Formula	Space group	Theory	Remark	E_mix (ref. PbO2 and PbS2, both Pa-3) [meV/atom]
OPbS	P2_13	SevenNet-0 (machine-learned potential)	doubtful: the cell and its end members may not have kept one structure	258.8
O7Pb4S	R3	OFR2	doubtful: it includes the strain energy of another functional's geometry	120.5